Calculated properties

Formula & Symmetry & Method & Result & experimental value \\
\hline
Co3Ag3Cu & R3m & PET-OMat-S (machine-learned potential) & C44 32.82 GPa; Hill-averaged Poisson ratio 0.350; longitudinal sound velocity v$_l$ (polycrystalline) 4.383 km/s; transverse sound velocity v$_t$ of the polycrystalline aggregate 2.108 km/s; Θ$_D$ (elastic) 292.1 K & - \\
CaAlSi & I4$_1$md, no. 109 & SevenNet-0 (machine-learned potential) & C44 16.49 GPa; Hill-averaged Poisson ratio 0.339; longitudinal sound velocity v$_l$ (polycrystalline) 5.689 km/s; transverse sound velocity v$_t$ of the polycrystalline aggregate 2.806 km/s; Θ$_D$ (elastic) 333.8 K & - \\
Zr$_4$FeGa & P4/mcc, no. 124 & MACE-MPA-0 (machine-learned potential) & C44 29.98 GPa; Hill-averaged Poisson ratio 0.354; longitudinal sound velocity v$_l$ (polycrystalline) 4.439 km/s; transverse sound velocity v$_t$ of the polycrystalline aggregate 2.111 km/s; Θ$_D$ (elastic) 261.8 K & - \\
Ti$_2$TaC$_2$N & P$\bar{3}$m1, no. 164 & MACE-MPA-0 (machine-learned potential) & C44 192.0 GPa; Hill-averaged Poisson ratio 0.242; longitudinal sound velocity v$_l$ (polycrystalline) 8.141 km/s; transverse sound velocity v$_t$ of the polycrystalline aggregate 4.751 km/s; Θ$_D$ (elastic) 720.3 K & - \\
TiCo$_8$ & I4/mmm, no. 139 & PET-OMat-S (machine-learned potential) & C44 116.0 GPa; Hill-averaged Poisson ratio 0.306; longitudinal sound velocity v$_l$ (polycrystalline) 5.804 km/s; transverse sound velocity v$_t$ of the polycrystalline aggregate 3.070 km/s; Θ$_D$ (elastic) 455.6 K & - \\
NaLi$_3$B$_4$C$_4$ & P$\bar{6}$m2, no. 187 & PET-OMAD-S (machine-learned potential) & C44 49.80 GPa; maximum zone-centre vibrational frequency of the computational cell 1027 cm^-1; ΔE$_{mix}$ vs. P$\bar{6}$m2 NaBC and P$\bar{6}$m2 LiBC 35.48 meV atom⁻¹; Hill-averaged Poisson ratio 0.184 & - \\
CoPd$_2$PtSe$_6$ & R$\bar{3}$, no. 148 & PET-OMat-S (machine-learned potential) & C44 22.17 GPa; maximum zone-centre vibrational frequency of the computational cell 221.2 cm^-1; ΔE$_{mix}$ vs. R$\bar{3}$ CoPd$_3$Se$_6$ and R$\bar{3}$ CoPt$_3$Se$_6$ 28.20 meV atom⁻¹; Hill-averaged Poisson ratio 0.300; longitudinal sound velocity v$_l$ (polycrystalline) 3.223 km/s; transverse sound velocity v$_t$ of the polycrystalline aggregate 1.722 km/s & - \\
Pt$_4$PdAu & P4/mmm, no. 123 & PET-MAD-S 1.6 (machine-learned potential) & C44 39.17 GPa; Hill-averaged Poisson ratio 0.411; longitudinal sound velocity v$_l$ (polycrystalline) 3.538 km/s; transverse sound velocity v$_t$ of the polycrystalline aggregate 1.375 km/s; Θ$_D$ (elastic) 185.5 K & - \\
ScGa$_2$CrO$_6$ & R3, no. 146 & PET-OMat-S (machine-learned potential) & C44 76.67 GPa; maximum zone-centre vibrational frequency of the computational cell 634.8 cm^-1; Hill-averaged Poisson ratio 0.306; longitudinal sound velocity v$_l$ (polycrystalline) 7.467 km/s; transverse sound velocity v$_t$ of the polycrystalline aggregate 3.951 km/s; Θ$_D$ (elastic) 597.6 K & - \\
Hf$_2$ZrTiN$_4$ & R$\bar{3}$m, no. 166 & PET-MAD-S 1.6 (machine-learned potential) & C44 178.1 GPa; Hill-averaged Poisson ratio 0.246; longitudinal sound velocity v$_l$ (polycrystalline) 6.307 km/s; transverse sound velocity v$_t$ of the polycrystalline aggregate 3.659 km/s; Θ$_D$ (elastic) 539.4 K & - \\
Ta$_4$Nb$_5$ & I4/mmm, no. 139 & MACE-MPA-0 (machine-learned potential) & C44 7.72 GPa; Hill-averaged Poisson ratio 0.454; longitudinal sound velocity v$_l$ (polycrystalline) 4.056 km/s; transverse sound velocity v$_t$ of the polycrystalline aggregate 1.182 km/s; Θ$_D$ (elastic) 152.2 K & - \\
FePtCu$_2$ & I$\bar{4}$m2, no. 119 & EAM (force field) & C44 92.72 GPa; Hill-averaged Poisson ratio 0.373; longitudinal sound velocity v$_l$ (polycrystalline) 4.023 km/s; transverse sound velocity v$_t$ of the polycrystalline aggregate 1.811 km/s; Θ$_D$ (elastic) 266.1 K & - \\
AuAg$_2$S$_2$ & I4/mmm, no. 139 & MACE-MPA-0 (machine-learned potential) & C44 1.71 GPa; Hill-averaged Poisson ratio 0.392 & - \\
magnesium orthogermanate & P$\bar{3}$m1, no. 164 & SevenNet-0+D3(BJ) (machine-learned potential) & C44 60.85 GPa; maximum zone-centre vibrational frequency of the computational cell 768.2 cm^-1; Hill-averaged Poisson ratio 0.273; longitudinal sound velocity v$_l$ (polycrystalline) 7.049 km/s; transverse sound velocity v$_t$ of the polycrystalline aggregate 3.939 km/s; Θ$_D$ (elastic) 585.7 K & Mg2GeO4 (olivine structure, Pnma): longitudinal speed of sound = 7.4 km/s (polycrystal, bulk density 3.97 g/cm3), transverse speed of sound = 4.4 km/s (polycrystal, bulk density 4.028 g/cm3) \\
Ca3La4 & I4/mmm & MACE-MPA-0 (machine-learned potential) & C44 21.67 GPa; Hill-averaged Poisson ratio 0.227; longitudinal sound velocity v$_l$ (polycrystalline) 3.293 km/s; transverse sound velocity v$_t$ of the polycrystalline aggregate 1.957 km/s; Θ$_D$ (elastic) 189.8 K & - \\
PtPd$_4$Ag$_4$ & I4/mmm, no. 139 & PET-OMAD-S (machine-learned potential) & C44 79.39 GPa; Hill-averaged Poisson ratio 0.352; longitudinal sound velocity v$_l$ (polycrystalline) 4.253 km/s; transverse sound velocity v$_t$ of the polycrystalline aggregate 2.034 km/s; Θ$_D$ (elastic) 273.8 K & - \\